Computed values

compound; space group; system; functional; result
hexagonal Sc4InGaN2; P-6m2; -; PET-OMat-S (machine-learned potential); "C44 60.66 GPa; ν (Hill average) 0.219; longitudinal sound speed in the polycrystalline material 6.093 km s⁻¹; transverse sound velocity v_t of the polycrystalline aggregate 3.653 km s⁻¹; Debye temperature (elastic) 471.0 K"
rhombohedral Hg2Cd3S4Se; R3m; on the lattice of Hg2Zn3S4Se; TPSSh; computed E_g (direct) 0.758 eV
tetragonal BeHg3S4; I-42m; -0.5% biaxial strain in the (001) plane; GW (G₀W₀@r2SCAN); computed energy band gap 1.31 eV
trigonal CrTiSi2C4; P3m1; -; PBEsol; magnetization M 0.22 μB/atom